According to DFT-HSE06, a rhombohedral Hf₂ZrNbN₄(11-20) slab (space group No. 166) (6.3 Å thick film) has a D(E) averaged from about 0.2 eV below to about 0.2 eV above EF of 0.362 states/eV per atom. At the vdW-DF2 level, tetragonal Nb₅Ru (space group No. 123) shows a D(E) averaged from about 0.2 eV below to about 0.2 eV above EF of 0.764 states/eV per atom. According to WC, a hexagonal IrZn₂Ge(0001) slab (space group No. 194) (12.3 Å thick film) has a D(E) averaged from about 0.2 eV below to about 0.2 eV above EF of 0.216 states/eV per atom. At the BLYP level, an orthorhombic Cs₂PdAuO₄(0 1 0) slab (space group No. 38) (7.8 Å thick film) shows a D(E) averaged from about 0.2 eV below to about 0.2 eV above EF of 0.752 states/eV per atom.